Simulation summary

rhombohedral RuBi<sub>6</sub>O<sub>12</sub> [R-3, #148] / MVS / density of states within about 0.4 eV of the Fermi energy 0.197 states/eV per atom / spin polarization near E<sub>F</sub> 78.12 % / largest local magnetic moment (spin contribution) 1.587 μB
orthorhombic In<sub>3</sub>Ga<sub>2</sub>P<sub>2</sub>As<sub>3</sub> [Imm2, #44], -2.4% biaxial strain in the (010) plane / PBEsol / E<sub>strain</sub> 12.10 meV/atom / direction-averaged in-plane stress σ<sub>ip</sub> (positive for tension) -3.244 GPa
Cu2MgSnSTe3 [Cm] / MACE-MPA-0 (machine-learned potential) (remark: without LO-TO splitting) / highest-frequency Γ mode without LO–TO splitting 273 cm⁻¹
AgAuS [C2/c] / HSE06+D3 / calculated energy gap 1.23 eV